DFT results

According to DFT-r2SCAN, an O atom (bonded to 2 In and 1 Ga at 1.91 to 2.14 Å) in amorphous oxide of In and Ga in the atomic ratio 1:1 (non-defective cell, melt-quench realization 8) (remark: such values missed their lab check; a learned potential made the glass) has a quadrupole coupling C_Q of ¹⁷O of 5.74 MHz and a field-gradient asymmetry η of 0.32. According to DFT-r2SCAN, Sn-doped InP (F-43m, 3.1×10²⁰ cm⁻³, 1.56% of P sites substituted) (periodic dopant array, charge state q = 0, cell fixed to the undoped r2SCAN+rVV10 lattice, no SOC) (remark: not checked against measurements; its carriers are neither clearly free nor bound; the valence band edge is ill-defined) has a calculated mean energy of the minority-spin impurity band in the gap (above the valence band edge) of 0.19 eV, a calculated bottom of the minority-spin impurity band in the gap (above the valence band edge) of 0.06 eV, a calculated top of the minority-spin impurity band in the gap (above the valence band edge) of 0.30 eV, a filling of the minority-spin impurity band in the gap of 62 %, a share on Sn of the minority-spin impurity band in the gap of 22 % and a share on Sn's neighbors of the minority-spin impurity band in the gap of 18 %. At the DFT-HSE06 level, a vacancy–hafnium defect pair (V_La–Hf_La) in A-type lanthana (charge-state-specific ground-state geometry) (remark: not checked against measurements) shows a change in formation energy at a hydrostatic volume change of -1.5% (charge 0) of 58 meV, a change in formation energy at a hydrostatic volume change of +1.5% (charge 0) of -89 meV, a change in formation energy at -2% biaxial strain in the (001) plane (charge 0) of 120 meV, a change in formation energy at +2% biaxial strain in the (001) plane (charge 0) of -304 meV, a change in formation energy at -1% strain under uniaxial stress along [100] in the most favourable orientation (charge 0) of -4 meV and a change in formation energy at +1% strain under uniaxial stress along [100] in the most favourable orientation (charge 0) of -34 meV. At the r²SCAN+rVV10 level, the band of the scissor of CH2 bonded to C and Si (one mode per cell) at the reacting site after the step O-H* + Si(nPr)Cl3 → O-Si(nPr)Cl2* + HCl on hydroxylated (-111) surface of monoclinic HfO2 with 2.3 terminal OH/nm² and 2.3 bridging OH/nm² (1.3 nm² per periodic cell) (remark: such values missed their lab check in r2SCAN+rVV10; the product may have lower forms) shows a harmonic wavenumber of 1432 cm-1. According to LAK with a full core hole on r²SCAN geometries, an O atom (neighbours Ga at 1.85 Å (which has 4 O), Zn at 1.89 Å (4 O), In at 2.05 Å (5 O); 3.82 Å from the defect) at an O vacancy (charge +2; the missing O was bonded to 1 In and 2 Ga; nearest metals Ga at 1.7 Å, Ga at 2.1 Å, In at 2.8 Å, Zn at 3.0 Å and Ga at 3.4 Å) in amorphous indium gallium zinc oxide with an atomic ratio of In:Ga:Zn = 1:4:1 (remark: such values missed their lab check; a learned potential made the glass) has a shift of the onset of the O K-edge absorption (relative to the same atom without the defect) of -0.90 eV and a shift of the centroid of the O K-edge absorption (relative to the same atom without the defect) of 0.05 eV. At the r²SCAN ΔSCF on r²SCAN+rVV10 geometries level, an F atom (bonded to Si; one of 3 alike) of intact adsorbed SiF3 on bare Cu(111) (coverage 1.14 per nm²) (remark: its lab check passed, but had no case like this) shows a core-level F 1s binding energy (from the Fermi level, calibrated to one measured line) of 685.54 eV. At the r²SCAN+rVV10 level, a thin-film GaN(0001) capacitor (wurtzite phase, SrO-terminated SrNbO3(001) electrodes, short-circuited) (8-cation-layer film, SrNbO3 (cubic perovskite) strained to the film lattice, abrupt monodomain model) (remark: not checked against measurements) shows a mean out-of-plane polar cation-anion offset in the bulk of 0.64 Å. According to RPBE//rev-vdW-DF2, the reaction Ru(tmm)(CO)3* → Ru(CH2C(CH)CH2)(CO)3* + H* on Ru(10-15) precovered with 2.4 tmm per nm² (1.69 nm² cell, tmm: trimethylenemethane) (remark: a ligand is bound by another atom than usual; the barrier may be far too high, as the path may not begin at the reactant's lowest pose; the reactant is unbound in this method, so this means little) has an activation barrier from the adsorbed reactant of 0.86 eV. At the LAK on r²SCAN geometries level, phosphorus-doped R3m InGaZnO4 with a dopant concentration of 1.4×10²¹ cm⁻³ (11.1% of the zinc sites) (layered Ga/Zn ordering, periodically repeated neutral impurities of Cs symmetry, r2SCAN lattice of the pure host crystal, spin-orbit coupling not included) (remark: the same calculation in HSE06 missed its lab check; the host is distorted throughout the cell; another form is close in energy, and other methods may prefer it) shows an optical effective mass along c (undoped host with as many electrons in rigid bands) of 0.518 m_e and an optical effective mass perpendicular to c (undoped host with as many electrons in rigid bands) of 0.444 m_e. According to DFT-r2SCAN, a Ga atom (bonded to 4 O; 3.21 Å from the defect) at interstitial H (charge -1; as H on metal; nearest metals Ga at 1.5 Å, Zn at 2.3 Å, Ga at 3.1 Å, Ga at 3.2 Å and Ga at 3.2 Å) in amorphous indium gallium zinc oxide with an atomic ratio of In:Ga:Zn = 1:2:1 (remark: such values missed their lab check; a learned potential made the glass; usually not the lowest form at this charge) has a quadrupole coupling C_Q of ⁷¹Ga of 23.7 MHz and a field-gradient asymmetry η of 0.73. According to DFT-r2SCAN, scandium mononitride (Fm-3m, No. 225) ((111)[11-2] shear loading, all other σij = 0) (remark: past the first instability in r2SCAN) has a volume change (at 52.5% shear strain) of 28.6 %. According to rev-vdW-DF2, the band of the N-H stretch of hydrogen-bonded NH2 bonded to Hf and Si (one mode per cell) at the reacting site after the step N-H* + HfBr4 → N-HfBr3* + HBr on (0001) face of beta-Si3N4 carrying 6.0 NH2 sites and 6.0 NH sites per nm² (1.5 nm² per periodic cell) (remark: such values missed their lab check in r2SCAN+rVV10; the product may have lower forms) has a harmonic wavenumber of 3115 cm-1. At the harmonic transition-state theory on r²SCAN+rVV10//rev-vdW-DF2 level, the elementary step MoF5* → MoF4* + F* on C2H5-covered Mo(110) with 3.6 preadsorbed C2H5 per nm² (slab cell with a surface area of 1.12 nm²) (remark: the same calculation in rev-vdW-DF2 missed its lab check on clean surfaces' barriers; may be too fast, as any rise to the separated fragments isn't counted) shows a log10 of the reaction probability per collision from the gas (300 °C, if the layer doesn't block it) of 0.0. At the DFT-r2SCAN level, osmium (P63/mmc, No. 194) (under uniaxial tension along [2-1-10], all other stress components relaxed) shows a true tensile stress (at 1% tensile strain) of 6.50 GPa, a true tensile stress (at 2.5% tensile strain) of 15.0 GPa, a true tensile stress (at 5% tensile strain) of 26.3 GPa, a true tensile stress (at 7.5% tensile strain) of 34.5 GPa, a true tensile stress (at 10% tensile strain) of 39.3 GPa and a true tensile stress (at 12.5% tensile strain) of 40.5 GPa. According to r²SCAN with a full core hole, an O atom (neighbours Zn at 1.91 Å (which has 4 O), Zn at 1.92 Å (4 O), Zn at 2.06 Å (4 O), Zn at 2.08 Å (5 O)) in amorphous oxide of Ga and Zn in the atomic ratio 1:5 (defect-free quenched configuration #5, spectral broadening 1 eV, measured ZnO peak used as the energy calibration standard) (remark: such values missed their lab check; a learned potential made the glass) has an onset of the O K-edge absorption (where the cross-section reaches 0.25 Mb) of 531.89 eV, a centroid of the O K-edge absorption (over 528 to 548 eV) of 538.56 eV, a peak energy of the O K-edge absorption (1st of 2 peaks) of 537.0 eV and a peak energy of the O K-edge absorption (2nd of 2 peaks) of 539.3 eV. At the B3LYP-D4/C-PCM level, the first transition state in the aqueous cleavage of the Ge-O bond of Ge(OH)3-OSiH3 (a cluster model of SiGe's oxide) by HF (1 further explicit water, etchant at 1 mol/L, associative path; at this point: Ge-F forms and 2 H transfers) shows a Ge-O distance (bond to the leaving group) of 1.806 Å, a magnitude of the imaginary frequency of 170 cm-1, a Ge-F distance (forming bond) of 2.224 Å and an angle between the forming bond and the bond to the leaving group of 179 degrees.